Simulation summary

DFT-HSE06 gives a (110) film of CaLaS₂ (about 12 Å thick ({100} on the underlying cubic axes), with Sr for the outermost Ca) a density of electronic states g(E) within roughly 0.2 eV on either side of the Fermi level of 0.277 states/eV per atom.
DFT-HSE06 predicts that Mn₃Ir in Pm3̄m has a density of electronic states g(E) within roughly 0.2 eV on either side of the Fermi level of 0.469 states/eV per atom, a spin polarization near EF of 5.25 % and a highest spin moment of any atom of 3.662 μB. In experiments on Mn3Ir (phase not stated), the ordered moment is 2.6 μB (for Mn).